Simulation summary

| crystal | system | method | remark | C_Q (e²qQ/h) of ¹⁷O [MHz] |
|---|---|---|---|---|
| amorphous InGaZnO4 | O atom (bonded to 2 In and 1 Ga; 2.58 Å from the defect) at an O vacancy holding one H (charge -1; as H on metal; the missing O was bonded to 1 In and 3 Zn; nearest metals In at 1.4 Å, Zn at 2.2 Å, Zn at 2.4 Å, Zn at 3.0 Å and In at 3.2 Å) | LAK on r2SCAN geometries | such values missed their lab check; a learned potential made the glass; metals trap two of the electrons, and in HSE06 such forms are almost never as stable as charge +1; includes a lasting rearrangement of the glass | 3.32 |